First-principles data

Compound, Symmetry, Case, Method, Remark, Ordinary Hall coefficient R0 at 295 K in a weak field parallel to a (negative for electron-like carriers) [×10⁻¹⁰ m³/C], Ordinary Hall effect (OHE) coefficient in a weak b-axis magnetic field at 295 K (negative for electrons) [×10⁻¹⁰ m³/C], Ordinary weak-field Hall coefficient at 295 K with the field along the c axis (negative for electron-like carriers) [×10⁻¹⁰ m³/C], "Ordinary RH at 295 K (low-field limit, directional average, negative if electron-like) [×10⁻¹⁰ m³/C]"
Nb7B4C4, Immm, "crystal structure from r²SCAN, cell edges a, b, c in order of increasing length", r2SCAN + Boltzmann transport with a constant relaxation time, this method missed its lab check on Hall coefficients for a constant mean free path; so anisotropic that a polycrystal's value can lie far from the mean, -5.86, -6.21, -4.36, -5.48